LAK on r2SCAN geometries gives a Zn atom (bonded to 4 O and 1 H; to 4 O without the defect; 2.04 Å from the defect) at an O vacancy with one H 4.2 Å away (charge -1; as H on metal; the missing O was bonded to 1 In and 3 Zn; the metals nearest to the vacant site are Ga at 1.5 Å, In at 1.8 Å, Zn at 2.5 Å, Zn at 2.6 Å and Zn at 3.3 Å) in amorphous In-Ga-Zn oxide (In:Ga:Zn = 1:1:4) (remark: such values missed their lab check; a learned potential made the glass; metals trap two of the electrons, and in HSE06 such forms are almost never as stable as charge +1) a C_Q(⁶⁷Zn) of 19.7 MHz. HSE06 on r2SCAN geometries predicts that a Zn atom (bonded to 4 O; 3.86 Å from the defect) at an O vacancy holding one H (charge -1; as H on metal; the missing O was bonded to 2 In and 2 Zn; nearest metals Zn at 1.9 Å, In at 2.1 Å, Zn at 2.7 Å, In at 3.0 Å and Ga at 3.2 Å) in a-InGaZnO (In:Ga:Zn = 1:1:2) (remark: such values missed their lab check; a learned potential made the glass; metals trap two of the electrons, and in HSE06 such forms are almost never as stable as charge +1) has a C_Q(⁶⁷Zn) of 43.1 MHz. LAK on r2SCAN geometries predicts that a Zn atom (neighbours O at 1.94, 1.96 and 1.97 Å; H at 1.69 Å; nearest metal Zn at 2.66 Å; 1.69 Å from the defect) at an O vacancy holding two H (charge 0; as two H on metals; the missing O was bonded to 1 In and 3 Zn; nearest metals In at 2.0 Å, Zn at 2.1 Å, Zn at 2.1 Å, Zn at 2.3 Å and In at 3.3 Å) in amorphous indium zinc oxide with an atomic In:Zn ratio of 1:3 (remark: such values missed their lab check; a learned potential made the glass) has a C_Q(⁶⁷Zn) of -13.1 MHz and an EFG asymmetry parameter η of 0.75. r²SCAN predicts that a Zn atom (bonded to 5 O at 1.98 to 2.31 Å) in amorphous gallium zinc oxide with an atomic Ga:Zn ratio of 1:5 (defect-free, quenched sample 5) (remark: such values missed their lab check; a learned potential made the glass) has a C_Q(⁶⁷Zn) of -12.5 MHz and an EFG asymmetry parameter η of 0.22. r²SCAN predicts that a Zn atom (bonded to 3 O and 1 H; to 4 O without the defect; 1.73 Å from the defect) at an O vacancy holding one H (charge +1; as H on metal; the missing O was bonded to 2 In and 2 Zn; nearest metals Zn at 1.9 Å, Zn at 2.0 Å, In at 2.2 Å, In at 2.4 Å and Ga at 3.3 Å) in a-InGaZnO (In:Ga:Zn = 5:1:3) (remark: such values missed their lab check; a learned potential made the glass) has a C_Q(⁶⁷Zn) of 19.7 MHz and an EFG asymmetry parameter η of 0.68. HSE06 on r2SCAN geometries predicts that a Zn atom (bonded to 4 O at 1.88 to 2.20 Å) in amorphous gallium zinc oxide with an atomic Ga:Zn ratio of 1:1 (defect-free, quenched sample 8) (remark: such values missed their lab check; a learned potential made the glass) has a C_Q(⁶⁷Zn) of 31.6 MHz. HSE06 on r2SCAN geometries predicts that a Zn atom (bonded to 5 O at 1.97 to 2.19 Å) in a-InGaZnO (In:Ga:Zn = 2:3:1) (defect-free, quenched sample 6) (remark: such values missed their lab check; a learned potential made the glass) has a C_Q(⁶⁷Zn) of 14.7 MHz. HSE06 on r2SCAN geometries gives a Zn atom (bonded to 3 O; to 4 O without the defect; 3.34 Å from the defect) at an O vacancy (charge +2; the missing O was bonded to 4 Zn; nearest metals Zn at 2.0 Å, Zn at 2.4 Å, Zn at 2.8 Å, Zn at 2.8 Å and Zn at 3.1 Å) in amorphous indium zinc oxide with an atomic In:Zn ratio of 1:2 (remark: such values missed their lab check; a learned potential made the glass; includes a lasting rearrangement of the glass) a C_Q(⁶⁷Zn) of 55.1 MHz. r²SCAN gives a Zn atom (bonded to 5 O at 1.97 to 2.26 Å) in amorphous indium zinc oxide with an atomic In:Zn ratio of 1:5 (defect-free, quenched sample 5) (remark: such values missed their lab check; a learned potential made the glass) a C_Q(⁶⁷Zn) of -18.1 MHz and an EFG asymmetry parameter η of 0.73. HSE06 on r2SCAN geometries gives a Zn atom (bonded to 4 O at 1.93 to 2.03 Å) in a-InGaZnO (In:Ga:Zn = 1:3:6) (defect-free, quenched sample 6) (remark: such values missed their lab check; a learned potential made the glass) a C_Q(⁶⁷Zn) of 26.8 MHz. HSE06 on r2SCAN geometries gives a Zn atom (bonded to 5 O at 1.99 to 2.08 Å) in a-InGaZnO (In:Ga:Zn = 1:4:1) (defect-free, quenched sample 5) (remark: such values missed their lab check; a learned potential made the glass) a C_Q(⁶⁷Zn) of 18.9 MHz. r²SCAN gives a Zn atom (bonded to 4 O; 3.92 Å from the defect) at an O vacancy holding two H (charge 0; as two H on metals; the missing O was bonded to 1 Ga and 3 Zn; nearest metals Zn at 1.7 Å, Zn at 2.0 Å, Ga at 2.3 Å, Zn at 2.9 Å and Ga at 3.2 Å) in a-InGaZnO (In:Ga:Zn = 1:3:2) (remark: such values missed their lab check; a learned potential made the glass) a C_Q(⁶⁷Zn) of 31.8 MHz and an EFG asymmetry parameter η of 0.26. r²SCAN predicts that a Zn atom (bonded to 4 O; to 5 O without the defect; 2.53 Å from the defect) at an O vacancy (charge +2; the missing O was bonded to 2 Ga and 2 Zn; nearest metals Ga at 1.9 Å, Zn at 2.4 Å, Ga at 2.4 Å, Zn at 2.5 Å and Zn at 3.6 Å) in a-InGaZnO (In:Ga:Zn = 2:1:3) (remark: such values missed their lab check; a learned potential made the glass; includes a lasting rearrangement of the glass) has a C_Q(⁶⁷Zn) of 24.9 MHz and an EFG asymmetry parameter η of 0.44. HSE06 on r2SCAN geometries gives a Zn atom (bonded to 4 O; 2.40 Å from the defect) at interstitial H (charge +1; as a hydroxyl; nearest metals Zn at 2.4 Å, In at 2.6 Å, In at 2.7 Å, In at 2.8 Å and In at 3.4 Å) in amorphous In-Ga-Zn oxide (In:Ga:Zn = 3:1:1) (remark: such values missed their lab check; a learned potential made the glass; the sign means little, as η is near 1) a C_Q(⁶⁷Zn) of -13.7 MHz. LAK on r2SCAN geometries predicts that a Zn atom (with a share of the trapped electrons; neighbours O at 2.05, 2.11, 2.11 and 2.33 Å; nearest metal Ga at 2.41 Å; 5.27 Å from the defect) at interstitial H (charge -1; as a hydroxyl; nearest metals Ga at 2.3 Å, In at 2.6 Å, In at 2.8 Å, In at 2.8 Å and Ga at 3.0 Å) in a-InGaZnO (In:Ga:Zn = 3:1:2) (remark: such values missed their lab check; a learned potential made the glass; it may ionize in a larger cell; metals trap two of the electrons, and in HSE06 such forms are almost never as stable as charge +1) has a C_Q(⁶⁷Zn) of -11.3 MHz and an EFG asymmetry parameter η of 0.49. r²SCAN predicts that a Zn atom (bonded to 4 O at 1.93 to 2.08 Å) in amorphous indium zinc oxide with an atomic In:Zn ratio of 2:1 (defect-free, quenched sample 5) (remark: such values missed their lab check; a learned potential made the glass) has a C_Q(⁶⁷Zn) of 20.3 MHz and an EFG asymmetry parameter η of 0.85.